DFT results

## GaIn$_3$TeSe$_3$ (No. 6), (001)-plane biaxial strain: -1.5%
r2SCAN+D3(BJ) results
lattice constant a: 6.864 Å
lattice constant b: 3.970 Å
lattice constant c: 8.886 Å
density: 5.540 g/cm³
mean distance to the nearest neighbour: 2.587 Å
shortest distance from Ga to its first shell of neighbours: 2.469 Å

## Ga2SeS (P63mc), -0.75% biaxial strain in the (0001) plane
PBE+D3(BJ) results
lattice constant a: 3.652 Å
lattice constant c: 15.74 Å
density: 4.575 g/cm³
mean distance to the nearest neighbour: 2.402 Å
shortest distance from Se to its first shell of neighbours: 2.442 Å
longest distance from Se to its first shell of neighbours: 2.442 Å